Calculated properties

- GaAl2N3 (space group Cm), ordered Cm structure with 50% unlike-atom pairs: DFT (PBEsol) E_form -1.22 eV atom⁻¹
- Pb2TiSnO6 (space group P4/mmm): mBJ theoretical band gap 2.53 eV
- PtAuIn4 (space group R-3m), (0001)-plane biaxial strain: +0.75%: SevenNet-l3i5 (machine-learned potential) volume per atom 23.9 Å^3/atom
- cubic hafnium oxide (space group Fm-3m): SevenNet-l3i5 (machine-learned potential) bulk modulus K 252 GPa [experiment: HfO2 (PbCl2 type, Pnma): bulk modulus 340 GPa]
- In2NAs (space group Pmn21): r2SCAN meta-GGA crystal density 6.270 g/cm³, mean nearest-neighbour (NN) spacing 2.290 Å, cell parameter a 3.849 Å, b lattice parameter 6.950 Å, c 6.307 Å, average As-site bond length (7 nearest neighbors) 3.083 Å
- NaLaZr2O6 (space group P4/mmm), pressure: 16 GPa: r2SCAN meta-GGA volume per atom 12.9 Å^3/atom
- CdPbSSe (space group R3m), (11-20)-plane biaxial strain: +0.5%: DFT (PBEsol) cell parameter a 4.086 Å, c 20.02 Å, crystal density 7.449 g/cm³, mean nearest-neighbour (NN) spacing 2.813 Å, distance from lead to the closest atom in its first coordination shell 2.963 Å, longest Pb bond length in the first coordination shell 3.015 Å
- Ti7NiSi8 (space group Pm), (001)-plane biaxial strain: -0.75%: PET-OMat-S (machine-learned potential) volume per atom 14.5 Å^3/atom
- corundum-type indium oxide (space group R-3c), [1-100]–[0001] shear strain: +3%: DFT (PBEsol) strain energy 2.136 meV/atom, shear stress τ 1.786 GPa
- LaAg3 (space group R-3m), pressure: 12 GPa: DFT (PBEsol) volume per atom 19.0 Å^3/atom
- GeSi3C3Sn (space group P3m1), under uniaxial strain of +1.6% in the [11-20] direction, other dimensions fixed: DFT (PBE) theoretical band gap 0.00 eV
- Ag (space group Im-3m): DFT (PBEsol) (remark: doubtful) energy relative to the face-centred cubic (fcc) structure 31.07 meV/atom
- Ru6Rh7Co (space group P3m1), +2% biaxial strain in the (0001) plane: DFT (PBE) cell parameter a 2.769 Å, c 29.74 Å, crystal density 11.65 g/cm³, mean nearest-neighbour (NN) spacing 2.642 Å, distance from ruthenium to the closest atom in its first coordination shell 2.560 Å, longest Ru bond length in the first coordination shell 2.769 Å
- antimony telluride (Sb2Te3), two-dimensional structure, +1.6% uniaxial strain along the shortest lattice vector, other dimensions fixed: DFT-LDA electron affinity 4.51 eV
- MoMn (space group Cmmm), +1% [100] uniaxial strain: PW91 net magnetization 0.67 μB per atom
- Al8AsP3Sb4 (space group R3m), pressure: 3 GPa: GLLB-SC theoretical band gap 0.90 eV
- SnGeSb4Te8, two-dimensional structure, uniaxial strain of +0.8% in the sheet plane, transverse to the shortest primitive vector: PET-OMat-S (machine-learned potential) strain energy 0.235 meV/atom, 2D uniaxial stress σ (positive in tension) 0.393 N/m
- Si2GeSn (space group Pmma), +0.8% [100] uniaxial strain: DFT-LDA volume per atom 23.4 Å^3/atom
- Li2N2S3O3 (space group C2), +2% uniaxial strain along [100]: PET-OMat-S (machine-learned potential) strain energy 0.552 meV/atom, axial stress under uniaxial loading (tensile positive) 0.573 GPa
- 2H delafossite copper aluminum oxide: GW (G0W0@PBE) theoretical band gap 3.00 eV
- Cd2ZnSe3 (space group I-4m2): DFT (PBE) directionally averaged hole effective mass (harmonic mean) 0.160 m₀
- HfZrGe2O8 (space group I-4), (100)-plane biaxial strain: +1.5%: SevenNet-l3i5 (machine-learned potential) volume per atom 10.9 Å^3/atom
- beta-iron monoboride, (001)-plane biaxial strain: +0.8%: DFT-LDA net magnetization 0.54 μB per atom [experiment: unstrained FeB (Pnma): saturation moment per atom 0.56 μB (extrapolated to 0 K)]
- SrAs2V2O8 (space group R-3): PBE+U volume per atom 13.3 Å^3/atom
- HgMn3Te4 (space group P-3m1), FM state: DFT (PBEsol) density of states within about 0.4 eV of the Fermi energy 0.625 states/eV per atom, spin polarization P close to the Fermi level -0.59 %, highest spin magnetic moment among all atomic sites 3.521 μ_B
- Ti2CSn MAX phase, (0001)-plane biaxial strain: -0.8%: DFT (PBEsol) cell parameter a 3.114 Å, c 13.70 Å, crystal density 6.537 g/cm³, mean nearest-neighbour (NN) spacing 2.318 Å, distance from titanium to the closest atom in its first coordination shell 2.115 Å, longest Ti bond length in the first coordination shell 2.115 Å [experiment: unstrained Ti2CSn (211 MAX phase, P63/mmc): a = 3.163, c = 13.679 Å; unstrained Ti2CSn (P63/mmc): density 6.4 g/cm³ (theoretical density from lattice parameters)]
- InGa3Al2Sb6 (space group Cm): DFT (PBE) (remark: doubtful: it includes the strain energy of another functional's geometry) E_form -0.15 eV atom⁻¹
- AgCuAl2 (space group Cm): DFT (PBEsol) theoretical band gap 0.00 eV
- YAl3N4 (space group C2/m): DFT (PBEsol) average Y-site bond length (3 nearest neighbors) 2.193 Å
- cubic aluminum phosphide, (110)-plane biaxial strain: -2%: GW (G0W0@PBE) theoretical minimum vertical band gap 3.986 eV [experiment: unstrained AlP (F-43m): smallest direct gap 3.56 eV (300 K)]
- Fe3Co2Ni (space group Cmmm), -3% [100] uniaxial strain: DFT (PBEsol) cell parameter a 3.681 Å, b lattice parameter 11.21 Å, c 3.159 Å, crystal density 8.768 g/cm³, mean nearest-neighbour (NN) spacing 2.425 Å, distance from iron to the closest atom in its first coordination shell 2.424 Å
- Re2SSe3 (space group P-3m1): PBE+D3(BJ) softest optical mode frequency at q = 0 (negative if unstable) 16.89 cm^-1